First-principles data

According to HISS, a germanium dangling bond back-bonded to three germanium atoms near the interface of GeO<sub>2</sub> with Ge(111) (1.0 angstroms inside the germanium from interface 1) (remark: one site in one model; shallow levels aren't counted) has a charge state of lowest formation energy with E<sub>F</sub> at the germanium valence band edge of 0.00 e and an equilibrium charge state at E<sub>F</sub> = E<sub>C</sub> in Ge of -1 e. At the HISS level, a near-interface Ge dangling-bond defect in Al<sub>2</sub>O<sub>3</sub>/Ge(001) (three Ge neighbors) after substitution of N for the undercoordinated atom (0.5 Å deep in Ge, interface 2, bottom Ge(001)/Al<sub>2</sub>O<sub>3</sub> interface) (remark: one site in one model; shallow levels aren't counted) shows a charge state of lowest formation energy with E<sub>F</sub> at the germanium valence band edge of 0.00 e and an equilibrium charge state at E<sub>F</sub> = E<sub>C</sub> in Ge of -1 e. At the DFT-HSE06 level, Ge dangling bond back-bonded to two Ge and one O near the SiO<sub>2</sub>/Ge(001) interface (0.6 angstroms inside the germanium from interface 1) (remark: one site in one model; shallow levels aren't counted) shows a charge state of lowest formation energy with E<sub>F</sub> at the germanium valence band edge of 1 e and an equilibrium charge state at E<sub>F</sub> = E<sub>C</sub> in Ge of -1 e.